Calculated properties

According to HSE06+D3, ThGeTe4 (Cmc2_1) has a net magnetic moment μ of 0.0 μB per atom.
According to r2SCAN+rVV10, NaPbBiSe3 (Pm) has a net magnetic moment μ of 0.0 μB per atom.
At the DFT (r2SCAN) level, Li2SbO(BO3) (Cc) shows a net magnetic moment μ of 0.0 μB per atom.
At the r2SCAN+rVV10 level, Ti6PdAl (Pm-3) (remark: the magnetic order is undecided) shows a net magnetic moment μ of 0.3 μB per atom.
According to DFT (r2SCAN), Cu2InCrS4 (Cm) has a net magnetic moment μ of 0.0 μB per atom.
According to DFT (PBEsol), ScTiAl6 (P4/mmm) has a net magnetic moment μ of 0.0 μB per atom.
According to r2SCAN+rVV10, Cr2SeSCl2 (Pmm2) (remark: the magnetic order is undecided) has a net magnetic moment μ of 1.0 μB per atom.
At the DFT (PBEsol) level, YPdIn2 (Cmcm) shows a net magnetic moment μ of 0.0 μB per atom.
According to DFT (r2SCAN), AgAlSiTe4 (I-4) has a net magnetic moment μ of 0.0 μB per atom.
At the DFT (PBEsol) level, Zr6MoBi2 (P-62m) shows a net magnetic moment μ of 0.0 μB per atom.
According to DFT (r2SCAN), MgAg2Zn (Fm-3m) has a net magnetic moment μ of 0.0 μB per atom.
According to DFT (r2SCAN), La5Mg (P-3m1) has a net magnetic moment μ of 0.0 μB per atom.
At the rev-vdW-DF2 level, Sb2Te2Se (Cm) shows a net magnetic moment μ of 0.0 μB per atom.
At the DFT (r2SCAN) level, PrNi2Pt3 (P6/mmm) (remark: 4f moments left out) shows a net magnetic moment μ of 0.0 μB per atom.
At the DFT (r2SCAN) level, GdZrH4 (P4/mmm) shows a net magnetic moment μ of 1.2 μB per atom.
At the DFT (r2SCAN) level, Ba2PbHfO6 (R-3) shows a net magnetic moment μ of 0.0 μB per atom.